DFT results

At the r2SCAN meta-GGA level, ordered Mg0.5Zn0.5Co2S4 (F-43m, #216) shows a bulk modulus B0 of 111 GPa.
According to r2SCAN meta-GGA, La5Pb3I (P63/mcm) has a bulk modulus B0 of 50 GPa.
According to r2SCAN meta-GGA, NiPt8W2 (C2/m, #12) has a bulk modulus B0 of 265 GPa.
At the r2SCAN meta-GGA level, Ba8PdPtAg2 (P2/m) shows a bulk modulus B0 of 16 GPa.
At the r2SCAN meta-GGA level, Ga3La (C2/m, #12) shows a bulk modulus B0 of 73 GPa.
According to r2SCAN meta-GGA, O3Pb2 (R-3, #148) has a bulk modulus B0 of 35 GPa.
According to r2SCAN meta-GGA, AlAuZn (Fddd, #70) has a bulk modulus B0 of 105 GPa.
According to r2SCAN meta-GGA, Au2Ca2In (Immm, #71) has a bulk modulus B0 of 59 GPa.
At the r2SCAN meta-GGA level, GaMgSrZn2 (Imm2, #44) shows a bulk modulus B0 of 49 GPa.
At the r2SCAN meta-GGA level, Ba2Si7Sr3 (P-62m, #189) shows a bulk modulus B0 of 50 GPa.
According to r2SCAN+rVV10, beta-O5V2 (P2_1/m, #11) has a bulk modulus B0 of 66 GPa. In the lab, O5V2 (Pmmn) shows a bulk modulus of 50 GPa.
At the r2SCAN meta-GGA level, Ge6La4Mg5 (Cmc2_1, #36) shows a bulk modulus B0 of 61 GPa.